DFT results

DFT (r2SCAN) run on AgPdIO6 (space group P-31c) finished: energy above the hull (EAH) = 0.0 meV atom⁻¹, E_coh per atom = 3.15 eV/atom, ρ_calc = 6.20 g cm⁻³, formation energy per atom including spin-orbit coupling = -0.335 eV/atom
DFT (r2SCAN) run on Ca2Cu2Zn (space group Immm) finished: abs. cross section per particle volume (small sphere in water, 400–700 nm) = 35 μm²/μm³, abs. cross section per particle volume (small sphere in water, 700–1350 nm) = 4.7 μm²/μm³
r²SCAN+rVV10 run on C7H4N3OTl (space group P-1) finished: second-order elastic constant C11 = 20.0 GPa, second-order elastic constant C12 = 11.1 GPa, second-order elastic constant C13 = 9.2 GPa, second-order elastic constant C22 = 34.2 GPa, second-order elastic constant C23 = 20.1 GPa, second-order elastic constant C33 = 24.6 GPa
DFT (r2SCAN) run on RuIr2Cu (space group P4/mmm) finished: average atomic basin volume of ruthenium from Bader analysis = 12.3 Å³, average atomic basin volume of iridium from Bader analysis = 15.6 Å³, average atomic basin volume of copper from Bader analysis = 10.2 Å³
DFT (r2SCAN) run on Hf4SnC2Bi (space group P-6m2) finished: E_F-referenced center of mass of the occupied C 2p partial DOS = -4.01 eV, occupation n_6s per Bi atom = 1.7, E_F-referenced center of mass of the occupied Bi 6s partial DOS = -11.92 eV, occupation n_6p per Bi atom = 3.4, E_F-referenced center of mass of the occupied Bi 6p partial DOS = -3.90 eV
r²SCAN+rVV10 run on C2H3N3O4SZn (space group P-1) finished: second-order elastic constant C45 = -1.2 GPa, second-order elastic constant C46 = 3.7 GPa, second-order elastic constant C56 = 3.9 GPa
r²SCAN+rVV10 run on C8H6BrNO3 (space group P-1) finished: average atomic basin volume of carbon from Bader analysis = 9.6 Å³, average atomic basin volume of hydrogen from Bader analysis = 5.6 Å³, average atomic basin volume of oxygen from Bader analysis = 16.3 Å³, average atomic basin volume of nitrogen from Bader analysis = 7.0 Å³, average atomic basin volume of bromine from Bader analysis = 33.8 Å³
r²SCAN+U+rVV10 run on RbCuCl3 (space group C2/c) finished: site-averaged Cu spin moment (incl. induced contributions) = 1 Bohr magnetons
r²SCAN+U+rVV10 run on Cs2FeCl4 (space group I4/mmm) finished: magnetic moment = 0.00 μB/atom
DFT (r2SCAN) run on Au4Zn3 (space group I4/mmm) finished: plasma energy = 7.56 eV, Fermi-surface rms average of v_F = 11.5 ×10⁵ m/s, bulk resistivity × electron mean free path = 10.3 ×10⁻¹⁶ Ω m², minimum unscreened plasma frequency = 6.93 eV, largest intraband plasma frequency = 7.85 eV, product of resistivity and electron mean free path along the most favourable axis = 9.66 ×10⁻¹⁶ Ω m²
hybrid DFT (HSE06) run on YCuF6 (space group R-3) finished: calculated minimum direct band gap = 4.35 eV
DFT (r2SCAN) run on Hf5O2 (space group C2/c) finished: 5d-projected local density of states at the Fermi level per eV per hafnium atom = 0.32, 2p-projected local density of states at the Fermi level per eV per oxygen atom = 0.026
r²SCAN+rVV10 shifted to the HSE06 gap run on Tl3PaV2Se6 (space group C2/m) finished: n (λ = 589 nm, E nearly ⊥ ab) = 3.32, index of refraction at 3° to the a-axis for a wavelength of 589 nm = 3.71, refractive index along the b axis at 589 nm = 3.80
r²SCAN+rVV10 run on La4ZnTe3 (space group Cmmm) finished: ε_2 at 3 eV excluding the intraband (Drude) term = 5.8, ε_2 at 5 eV excluding the intraband (Drude) term = 6.9
DFT (r2SCAN) run on Ca6O5F (space group C2/m) finished: ε_2 at 0.5 eV excluding the intraband (Drude) term = 1.1, ε_2 at 0.75 eV excluding the intraband (Drude) term = 0.45, ε_2 at 1 eV excluding the intraband (Drude) term = 0.30, ε_2 at 1.25 eV excluding the intraband (Drude) term = 0.20, ε_2 at 1.5 eV excluding the intraband (Drude) term = 0.12, ε_2 at 2 eV excluding the intraband (Drude) term = 0.15
DFT (r2SCAN) run on YTaIr2Al (space group I-4m2) finished: plasma energy = 3.41 eV, Fermi-surface rms average of v_F = 2.80 ×10⁵ m/s, bulk resistivity × electron mean free path = 13.8 ×10⁻¹⁶ Ω m², minimum unscreened plasma frequency = 2.86 eV, largest intraband plasma frequency = 3.65 eV, product of resistivity and electron mean free path along the most favourable axis = 12.2 ×10⁻¹⁶ Ω m²
r²SCAN+rVV10 run on RbAgRuCl6 (space group C2) finished: energy above the hull (EAH) = 56 meV atom⁻¹, E_coh per atom = 3.17 eV/atom, ρ_calc = 3.42 g cm⁻³
DFT (r2SCAN) run on Y2Pd7Al12 (space group P-6) finished: abs. cross section per particle volume (small sphere in water, 400–700 nm) = 16 μm²/μm³, abs. cross section per particle volume (small sphere in water, 700–1350 nm) = 5.2 μm²/μm³
DFT (r2SCAN) run on Zr2CN (space group R-3m) finished: ε_2 at 3 eV excluding the intraband (Drude) term = 5.8, ε_2 at 5 eV excluding the intraband (Drude) term = 8.8
r²SCAN+rVV10 run on C7H10O5 (space group P21) finished: valence-band separation E_v1 − E_v2 = 0.00 eV
r²SCAN+rVV10 run on CsZnScS3 (space group Cmcm) finished: atomic volume = 24.6 Å3/atom
DFT (r2SCAN) run on Ba3Pt7B2 (space group R-3m) finished: reflectance (λ = 450 nm) = 46 %, reflectance (λ = 550 nm) = 46 %, reflectance (λ = 633 nm) = 52 %, reflectance (λ = 650 nm) = 54 %
DFT (r2SCAN) run on MnNiPtZn (space group I-4m2) finished: occupation n_3d per Zn atom = 10, E_F-referenced center of mass of the occupied Zn 3d partial DOS = -7.59 eV
r²SCAN+rVV10 run on Ba8PtN2 (space group C2/c) finished: magnetic moment = 0.06 μB/atom
r²SCAN+rVV10 shifted to the HSE06 gap run on Ho7PtI12 (space group R-3) (remark: 4f levels left out) finished: calculated energy difference ΔE (absorption onset minus band gap) = 0.11 eV, energy at which direct absorption first reaches 10 per micrometre = 1.14 eV, direct absorption coefficient at 589 nm = 17 per μm, η_max of an ideal 0.5 μm thick solar cell (direct transitions only) = 12.9 %
r²SCAN+rVV10 run on Ba3GaO (space group Pnma) finished: ρλ figure of merit along the worst transport axis = 25.8 ×10⁻¹⁶ Ω m²
r²SCAN+U+rVV10 run on Rb2WCl6 (space group C2/m) finished: energy above the hull (EAH) = 0.0 meV atom⁻¹, ρ_calc = 3.85 g cm⁻³
hybrid DFT (HSE06) run on Na2Y2PaS6 (space group C2/m) finished: calculated energy band gap = 1.85 eV
r²SCAN+rVV10 run on Sr2CeHgS5 (space group Cmc21) finished: atomic volume = 24.6 Å3/atom
r²SCAN+rVV10 run on Tl5I3Br2 (space group C2/m) finished: Tl–Br nearest-neighbor distance = 3.30 angstrom, Tl–I nearest-neighbor distance = 3.45 angstrom
DFT (r2SCAN) run on HfTi3Zn2 (space group P4/mmm) finished: D(E_F) with spin-orbit interaction = 0.83 per eV per atom, cohesion energy calculated with SO coupling = 3.95 eV/atom
r²SCAN+U run on Ga4V2O9 (space group P-3c1) finished: average Bader charge of Ga = 2.00 e, average Bader charge of V = 1.96 e, average Bader charge of O = -1.32 e